Computed values

- tetragonal Ag1 In1 Mg2 S4 (space group I-42m): TASK CBM effective mass 0.32 m₀
- CaBi2O6 (space group P-31m), +0.5% biaxial strain in the (0001) plane: rVV10 calculated smallest direct gap 1.469 eV
- rhombohedral ordered In0.2Al0.8As0.8P0.2 (space group R3m): PET-MAD-S 1.6+D3(BJ) (machine-learned potential) V/N 23.1 A^3/atom
- monoclinic C2 Fe1 N2 S1 Se1 (space group Cm): r²SCAN+rVV10 (remark: not the ground state) ρ_calc 3.006 g cm⁻³, average distance from each atom to its closest neighbor 1.442 angstrom, lattice parameter along the a axis 10.66 angstrom, cell length b 3.764 angstrom, c-axis length 6.160 angstrom, angle between the a and c axes of the conventional cell 102.0 degrees
- tetragonal La2 N1 Sc2 Sn2 (space group I4/mmm): DFT (LDA) electronic density of states near the Fermi level (within about 0.2 eV) 0.862 states/eV per atom
- cubic F6 Fr2 In1 Na1 (space group Fm-3m): LDA+SOC CBM effective mass 0.43 m₀
- orthorhombic ordered BaZrAs0.5P0.5 (space group Imma): DFT-HSE06 V/N 32.6 A^3/atom
- trigonal Al2 Sc1 Si2 (space group P-3m1): DFT-r2SCAN electronic density of states near the Fermi level (within about 0.2 eV) 0.343 states/eV per atom